α-cristobalite SiO2(101) with 4.9 single silanols per nm², etch step (*O)SiF(CH3)2 + HF(g) + NH3(g) → *OH + NH3(g) + SiF2(CH3)2(g) (HF breaking the last Si-O back bond, with NH3 as the proton's relay), 1.63 nm² cell | RPBE//r2SCAN+rVV10 (remark: r2SCAN+rVV10 missed its lab check on barriers; a barrierless path may exist; a higher saddle may lie on the way) | transition-state energy (relative to the separated reactants): 0.02 eV | reverse barrier (from the adsorbed products): 0.68 eV
step in which adsorbed Pt(CH3)F5 and adsorbed H react to give adsorbed PtF5 and adsorbed CH4 on Pt(111) | harmonic transition-state theory on r2SCAN+rVV10//rev-vdW-DF2 (remark: the same calculation in rev-vdW-DF2 missed its lab check on barriers; the saddle is only one stage's, and another may be higher; DFT didn't follow the whole path) | log10 of the forward rate constant in s⁻¹ (200 °C, per site at unit coverages): -7.9 | log10 of the forward rate constant in s⁻¹ (300 °C, per site at unit coverages): -4.4 | log10 of the forward rate constant in s⁻¹ (400 °C, per site at unit coverages): -1.9 | log10 of the backward rate constant in s⁻¹ (300 °C, per site at unit coverages): -3.3
BaF2(111), reaction Ba* + 2 F* + HNMe2(g) → Ba vacancy + BaF(NMe2)(g) + HF(g) at a top Ba atom (originally bonded to 7 F), 1.48 nm² cell | ωB97M-V//r2SCAN+rVV10 (remark: r2SCAN+rVV10 missed its lab check on which materials etch) | overall reaction energy per atom removed: 7.92 eV
intermediate of the gas-phase ligand exchange Co(acac)2 + AlH(CH3)2 → CoH(acac) + Al(acac)(CH3)2, quartet, with both the old and the new bonds; acac: acetylacetonate | PW6B95-D3(BJ)//ωB97X-D3(BJ) (remark: not checked against measurements) | enthalpy at 298 K relative to the separated reactants: -135.2 kJ/mol
S substituting for one Si atom in the outermost atomic layer of Si-terminated ZrSi2(021), axes c < a < b | RPBE on rescaled rev-vdW-DF2 geometries (remark: the same calculation in rev-vdW-DF2 missed its lab check on pure metals) | substitution energy (S taken from gaseous H2S minus H2, Si returned to solid Si): -1.26 eV | segregation energy (from the like site 5.6 Å deep, negative if this site is favored): -1.87 eV
zinc-blende GaAs [F-43m], C on As's site next to Si on Ga's site, charge 0, C3v symmetry, local vibrational mode: the highest of 4, shared by the defect's C and Si | PBEsol at r2SCAN's lattice | harmonic wavenumber (64-site cell, one k-point): 643 cm-1
2H-WS2 (P63/mmc) with a substitutional N_S density of 3.7×10²⁰ cm⁻³ (1% of the S sublattice), bulk layered crystal, periodic array of neutral dopants, at the undoped r2SCAN+rVV10 lattice, no spin-orbit coupling | LAK on r2SCAN+rVV10 geometries (remark: not checked against measurements) | Fermi level below the valence band edge (undoped host with as many holes in rigid bands): 0.277 eV | density of states at the Fermi level (undoped host with as many holes in rigid bands): 2.1e+21 per eV per cm³
Ru2Al3 [I4/mmm], Cr migration by the vacancy mechanism, on Al's site, paired with a vacancy of Al | r²SCAN | Bader charge of Cr (at the transition state): 0.62 e | magnetic moment of Cr (at the transition state): 2.01 μB | relaxation volume (at the transition state): -6.6 Å³ | shortest Cr-Ru distance (at the transition state): 2.49 Å | shortest Cr-Al distance (at the transition state): 2.57 Å
H-Ge(100) surface (2×1, 1 H on each dimer atom), etch step (*Ge)2GeBr2 + Br2(g) → (*Ge)GeBr3 + *GeBr (Br2 breaking the Ge-Ge back bond; once the site has reacted with 1 HBr), 1.28 nm² cell | r2SCAN+rVV10 (remark: its k-points omit Γ, so the gap may be too wide) | highest occupied level of the slab (before the step, relative to vacuum): -5.22 eV | lowest unoccupied level of the slab (before the step, relative to vacuum): -3.74 eV | highest occupied level of the slab (after the step, with any gaseous product gone, relative to vacuum): -5.70 eV | lowest unoccupied level of the slab (after the step, with any gaseous product gone, relative to vacuum): -4.59 eV
hafnium zirconate [Pc], nearest-neighbor Ta(Hf)–La(Hf) pair, polar orthorhombic phase, Hf and Zr in alternate (001) planes, charge +1, spin 1/2, about C1 symmetry, nucleus: Hf with 7 O at 2.03 to 2.26 Å, 2.1 Å from the atom with the most spin | PBEsol on HSE06 geometries (remark: a lower, rearranged state exists; the isotropic part lacks core polarization) | isotropic ¹⁷⁷Hf hyperfine coupling a: -17.4 MHz | axial ¹⁷⁷Hf hyperfine coupling b (A∥ = a + 2b): -0.75 MHz
Mo vacancy on the Mo/Si-terminated (110) surface of C11b MoSi2, ideal cut | r²SCAN (remark: this method missed its lab check on pure metals' adatoms; a lower path may exist; uses lower magnetic states in which it wasn't relaxed; this ideal face wouldn't be stable in equilibrium) | migration barrier (along [-110]): 2.21 eV | migration barrier (across [-110]): 2.43 eV
triclinic Ge4SeS3 [P-1], point defect Mo(Ge), an ordered alloy, on the 2i site with 3 S neighbours at a mean 2.44 Å | HSE | distance from the Mo atom to its nearest neighbour, S (charge -2): 2.43 Å | displacement of the Mo atom from the lattice site (charge -2): 0.86 Å